crystal	symmetry	case	theory	result
ZrTi2PdNi3P4	Pm	+1.5% biaxial strain in the (001) plane	r2SCAN	longest distance from Zr to its first shell of neighbours 2.926 Å; strain normal to the (001) plane -1.117 %
ZrNiGe	#62	uniaxial strain ∥ [010]: +2%	r2SCAN	longest distance from Zr to its first shell of neighbours 3.450 Å; mean transverse strain -0.646 %
ZrTa2Mo2C5	#12	(100) in-plane biaxial strain of +2%	r2SCAN	longest distance from Zr to its first shell of neighbours 2.330 Å; strain normal to the (100) plane -1.104 %
HfZrTi2Si8	Pm	+0.8% biaxial strain in the (100) plane	r2SCAN	longest distance from Zr to its first shell of neighbours 2.894 Å; strain normal to the (100) plane -0.465 %
HfZr2PtAu2Al3	Amm2	-1.5% biaxial strain in the (001) plane	r2SCAN	longest distance from Zr to its first shell of neighbours 3.590 Å; strain normal to the (001) plane 1.406 %
Zr8Co2N	C2/m	-2.4% uniaxial strain along [010]	r2SCAN	longest distance from Zr to its first shell of neighbours 2.594 Å; mean transverse strain 0.734 %
Hf2ZrSnS8	#1	external pressure of 1 GPa	r²SCAN+D3(BJ)	longest distance from Zr to its first shell of neighbours 2.620 Å; change in volume -2.974 %
Ba2YZrO6	#12	external pressure of 15 GPa	r2SCAN	longest distance from Zr to its first shell of neighbours 2.050 Å; change in volume -9.531 %
zirconium pentatelluride	#63	uniaxial strain ∥ [001]: -0.75%	r²SCAN+D3(BJ)	longest distance from Zr to its first shell of neighbours 3.004 Å; mean transverse strain 0.143 %
ZrNbSe4	#10	uniaxial strain ∥ [001]: +1.5%	r²SCAN+rVV10	longest distance from Zr to its first shell of neighbours 2.694 Å; mean transverse strain -0.289 %
ordered Hf0.5Zr0.25Ti0.25N	#12	uniaxial strain ∥ [100]: +2%	r2SCAN	longest distance from Zr to its first shell of neighbours 2.289 Å; mean transverse strain -0.510 %
ZrTa3C4	#12	uniaxial strain ∥ [100]: +1.6%	r2SCAN	longest distance from Zr to its first shell of neighbours 2.318 Å; mean transverse strain -0.385 %
HfZrTiSe6	Cm	+2% uniaxial strain along [100]	HSE06+D3	longest distance from Zr to its first shell of neighbours 2.713 Å; mean transverse strain -0.335 %
Zr3NiO	#63	(001) in-plane biaxial strain of -2%	r2SCAN	longest distance from Zr to its first shell of neighbours 2.338 Å; strain normal to the (001) plane 1.518 %
Zr5Tl	Cmmm	+0.8% biaxial strain in the (010) plane	r2SCAN	longest distance from Zr to its first shell of neighbours 3.218 Å; strain normal to the (010) plane -1.064 %
Zr2CoNi	#38	uniaxial strain ∥ [001]: -1%	r2SCAN	longest distance from Zr to its first shell of neighbours 2.755 Å; mean transverse strain 0.437 %
Zr6AlCrO2	#38	-	r2SCAN	longest distance from Zr to its first shell of neighbours 2.368 Å
Zr2Co2Li	#71	uniaxial strain ∥ [010]: -2%	r2SCAN	longest distance from Zr to its first shell of neighbours 3.101 Å; mean transverse strain 0.720 %
Zr4Ti4CuAg3	#8	(010) in-plane biaxial strain of +3%	r2SCAN	longest distance from Zr to its first shell of neighbours 3.184 Å; strain normal to the (010) plane -3.494 %
ZrSPo	#62	-	r²SCAN+D3(BJ)	longest distance from Zr to its first shell of neighbours 2.543 Å
Hf4Zr2FeAs2	#38	-	r2SCAN	longest distance from Zr to its first shell of neighbours 2.555 Å
ZrTi2MoZn2	#65	uniaxial strain ∥ [001]: -1.5%	r2SCAN	longest distance from Zr to its first shell of neighbours 3.248 Å; mean transverse strain 0.632 %
ordered Zr2ZnIn0.25Ga0.75	#71	-	r2SCAN	longest distance from Zr to its first shell of neighbours 3.171 Å